Formula, Space group, Case, Theory, Remark, Result
tetragonal CoIn4Pd, "P4/mmm, #123", -, r2SCAN, -, E_form -0.18 eV per atom
monoclinic Al2Cd3P4, "C2/c, #15", -, rMS-RPBEl, -, direction-averaged hole mass mh (harmonic mean) 0.286 m_e
monoclinic CoFe2Mn3, "P2/m, #10", ε_biax = -1.5% in the (010) plane, r2SCAN, doubtful, magnetic moment 0.00 μ_B/atom
monoclinic Nb2O5, "C2/m, #12", sheared by +1.12% between the [100] and [010] axes, HSE06, -, ⟨dNN⟩ 1.843 angstrom; minimum first-shell distance around Nb 1.805 angstrom; longest Nb–neighbour distance in the first coordination sphere 2.121 angstrom
triclinic C10H22MnN4O16P4, "P-1, #2", at 7.5 GPa, rVV10, without LO-TO splitting, ω_max(Γ) 3407 1/cm
Cu3AgZn2Si2S8, C2, -, PBEsol, -, CBM effective mass 0.20 m_e
tetragonal GeO4Ti, "I-4, #82", at the lattice parameters of SiGeO4, PBEsol, -, polycrystalline shear modulus in the Voigt-Reuss-Hill approximation 5.00 GPa; Young's modulus (Voigt–Reuss–Hill average) 13.98 GPa; single-crystal elastic constant C11 38.78 GPa; single-crystal elastic constant C12 7.29 GPa; single-crystal elastic constant C13 21.53 GPa
tetragonal Co6W, "I4/mmm, #139", -, r2SCAN, -, E_form 0.08 eV per atom